First-principles data

[DFT-PBE] CsScF4 (space group I-4m2), (100) surface, 16.2 Å film: ionization energy = 7.91 eV
[DFT-PBE] Ag4TiS4 (space group I-42m, no. 121), (100) surface plane, 5.9 Å film: ionization energy = 5.88 eV